Calculated properties

| Formula | Space group | Functional | Result |
|---|---|---|---|
| InSiTe3 | P-31m | r2SCAN+rVV10 | VRH shear modulus G 15.82 GPa; VRH Young's modulus 39.70 GPa; elastic stiffness c11 81.64 GPa; elastic stiffness c12 26.23 GPa; elastic stiffness c13 9.42 GPa; elastic stiffness c33 28.29 GPa |
| Sn3Se4S2 | Cm | MACE-MPA-0+D3(BJ) (machine-learned potential) | VRH shear modulus G 18.76 GPa; VRH Young's modulus 46.56 GPa; highest Gamma-point phonon wavenumber of the calculated cell 296.9 1/cm; SnS2–SnSe2 mixing energy (R-3m endmembers as reference) 5.741 meV atom⁻¹; ν_VRH 0.241 |
| Sb6Te3Se | #6 | PET-MAD-S 1.6 (machine-learned potential) | VRH shear modulus G 16.68 GPa; VRH Young's modulus 44.23 GPa; highest Gamma-point phonon wavenumber of the calculated cell 156.2 1/cm; ν_VRH 0.325; longitudinal sound velocity vl (polycrystalline) 3.164 km s⁻¹; vt (polycrystal) 1.610 km s⁻¹ |
| CdZn2Se2Te | #156 | PET-OMAD-S+D3(BJ) (machine-learned potential) | VRH shear modulus G 20.07 GPa; VRH Young's modulus 53.99 GPa; elastic stiffness c11 89.20 GPa; elastic stiffness c12 42.96 GPa; elastic stiffness c13 39.08 GPa; elastic stiffness c33 102.0 GPa |
| magnesium cadmium mercury selenide (Mg2CdHgSe4) | #121 | DFT-PBEsol | VRH shear modulus G 14.67 GPa; VRH Young's modulus 40.02 GPa; elastic stiffness c11 61.78 GPa; elastic stiffness c12 44.48 GPa |
| HfSc2Pt2Ag3 | Amm2 | MACE-MPA-0 (machine-learned potential) | VRH shear modulus G 35.78 GPa; VRH Young's modulus 94.41 GPa; highest Gamma-point phonon wavenumber of the calculated cell 203.2 1/cm; Sc3Pt2Ag3–Hf3Pt2Ag3 mixing energy (P-62m endmembers as reference) -1.798 meV atom⁻¹; ν_VRH 0.320; longitudinal sound velocity vl (polycrystalline) 3.582 km s⁻¹ |
| barium gallium aluminum selenide (BaGaAlSe4) | #125 | DFT-r2SCAN | VRH shear modulus G 17.26 GPa; VRH Young's modulus 43.39 GPa; elastic stiffness c11 47.79 GPa; elastic stiffness c12 16.92 GPa; elastic stiffness c13 15.76 GPa; elastic stiffness c33 81.65 GPa |
| SnGeCSi5 | #16 | PET-OMAD-S (machine-learned potential) | VRH shear modulus G 40.84 GPa; VRH Young's modulus 106.8 GPa; highest Gamma-point phonon wavenumber of the calculated cell 571.1 1/cm; ν_VRH 0.308; Vickers hardness HV from an empirical formula 6.167 GPa; longitudinal sound velocity vl (polycrystalline) 6.227 km s⁻¹ |
| Hf2TiWNi2Si6 | #8 | PET-OMat-S (machine-learned potential) | VRH shear modulus G 68.40 GPa; VRH Young's modulus 176.8 GPa; highest Gamma-point phonon wavenumber of the calculated cell 382.5 1/cm; HfTiNiSi3–HfWNiSi3 mixing energy (Amm2 endmembers as reference) -8.680 meV atom⁻¹; ν_VRH 0.292; longitudinal sound velocity vl (polycrystalline) 5.376 km s⁻¹ |
| Cd2Zn5S5Se2 | #160 | DFT-PBEsol | VRH shear modulus G 26.27 GPa; VRH Young's modulus 69.84 GPa; elastic stiffness c11 108.0 GPa; elastic stiffness c12 48.40 GPa |
| Na2LiSc6Nb3N12 | #42 | MACE-MPA-0 (machine-learned potential) | VRH shear modulus G 109.2 GPa; VRH Young's modulus 267.2 GPa; highest Gamma-point phonon wavenumber of the calculated cell 747.3 1/cm; LiSc2NbN4–NaSc2NbN4 mixing energy (Fmm2 endmembers as reference) -1.894 meV atom⁻¹; ν_VRH 0.223; longitudinal sound velocity vl (polycrystalline) 8.135 km s⁻¹ |
| Mg2Pt2ZnIn | P-4m2 | SevenNet-l3i5 (machine-learned potential) | VRH shear modulus G 4.93 GPa; VRH Young's modulus 14.49 GPa; MgPtIn–MgPtZn mixing energy (F-43m endmembers as reference) 11.81 meV atom⁻¹; ν_VRH 0.470 |
| Sc3Zr2Co2 intermetallic | #12 | SevenNet-l3i5 (machine-learned potential) | VRH shear modulus G 20.69 GPa; VRH Young's modulus 56.48 GPa; ν_VRH 0.365; longitudinal sound velocity vl (polycrystalline) 4.312 km s⁻¹; vt (polycrystal) 1.986 km s⁻¹; θD from elastic constants 246.7 K |
| hafnium molybdenum silicide (HfMoSi) | #189 | PET-OMAD-S (machine-learned potential) | VRH shear modulus G 91.42 GPa; VRH Young's modulus 234.3 GPa; elastic stiffness c11 302.5 GPa; elastic stiffness c12 118.3 GPa; elastic stiffness c13 132.8 GPa; elastic stiffness c33 242.8 GPa |
| half-Heusler NaCdAs | - | PET-MAD-S 1.6 (machine-learned potential) | VRH shear modulus G 26.36 GPa; VRH Young's modulus 65.98 GPa; elastic stiffness c11 81.24 GPa; elastic stiffness c12 25.81 GPa; elastic stiffness c44 25.49 GPa; ν_VRH 0.252 |
| Ca2TeCl2 | P-3m1 | DFT-PBEsol | VRH shear modulus G 15.95 GPa; VRH Young's modulus 42.02 GPa; elastic stiffness c11 63.19 GPa; elastic stiffness c12 29.38 GPa; elastic stiffness c13 34.64 GPa |